First-principles data

| Compound | Symmetry | Case | Method | Result |
|---|---|---|---|---|
| AgCuSnTe4Zn | No. 82 | - | r²SCAN | calculated band gap 0.00 eV |
| AlC2Hf | No. 123 | - | GGA-PBEsol | resistivity times mean free path, ρλ (mean over directions) 7.946 10⁻¹⁶ Ω m²; resistivity times mean free path, ρλ (in the basal plane) 10.17 10⁻¹⁶ Ω m²; resistivity times mean free path, ρλ (along c) 5.527 10⁻¹⁶ Ω m²; Poisson's ratio (Hill average) 0.268; longitudinal speed of sound in a polycrystal 6.508 km/s; transverse speed of sound in a polycrystal 3.662 km/s |
| P2TiW | No. 164 | - | HISS | volume 14.3 Å³/atom |
| CoNiSi2 | No. 4 | constrained to the IrCoSi2 lattice | mBEEF | density of states within about 0.2 eV of the Fermi level 0.443 states/eV per atom |